Calculated properties

crystal & space group & functional & remark & Θ$_D$ (elastic) [K] & experimental value \\
\hline
orthorhombic In$_5$NP$_3$As & Imm2 & GFN1-xTB (tight binding) & - & 233.6 & - \\
rhombohedral LuGaAl$_2$Se$_6$ & R3m & GGA-PBEsol & - & 206.7 & - \\
SrGdO4 & Cm & r²SCAN & - & 269.7 & - \\
tetragonal AuRhCu$_2$ & P4/mmm & HISS & doubtful: it relaxed to a cell whose proportions differ from the given one's by over 8% & 269.4 & - \\
Ir3Al5 & P2/m & GGA-PBEsol & - & 314.2 & - \\
orthorhombic GaS & Pnnm & GGA-PBEsol & - & 291.7 & GaS (hexagonal, P63/mmc): Debye temperature 215 K \\
trigonal Ba$_2$SrS$_3$ & P-3m1 & GGA-PBEsol & - & 274.3 & - \\
orthorhombic Co$_2$Pd$_3$Pt$_3$ & Fmmm & EAM (force field) & - & 307.4 & - \\
orthorhombic Sc$_2$SSe$_2$ & Immm & GGA-PBEsol & - & 344.6 & - \\
rhombohedral SrMgNiGa & R3m & GGA-PBEsol & - & 269.7 & - \\
tetragonal MgK$_2$ZnH$_2$F$_4$ & I4/mmm & PET-MAD-S 1.6 (machine-learned potential) & - & 448.3 & - \\
orthorhombic RuIrGe$_2$ & Pmc2$_1$ & GGA-PBEsol & - & 371.2 & - \\
Li2MgTiSe4 & I-4 & GGA-PBEsol & - & 194.8 & - \\
tetragonal YInCu & I4mm & GGA-PBEsol & - & 272.9 & - \\
rhombohedral Sc$_2$InSe & R3m & GGA-PBEsol & - & 322.8 & - \\
Ag2ZnCl4 & I-42m & GGA-PBEsol & - & 104.5 & - \\
HgZn4S5 & I-4m2 & GGA-PBEsol & - & 293.8 & - \\
Rb4GaBr5 & I4 & GGA-PBEsol & - & 135.0 & - \\
tetragonal SrCu$_2$SiS$_4$ & I-42m & HSE & - & 294.3 & - \\
triclinic Ga$_2$TeS$_5$ & P1 & GGA-PBEsol & - & 184.2 & - \\
LaPtSb & P3m1 & GGA-PBEsol & - & 207.8 & - \\
rhombohedral Ag$_2$MgHgF$_6$ & R-3 & GGA-PBEsol & - & 188.4 & - \\
Hf3Mn2In & Cmmm & GGA-PBEsol & - & 286.2 & - \\
trigonal Ga$_3$AlAsSb$_3$ & P3m1 & HSE & - & 287.9 & - \\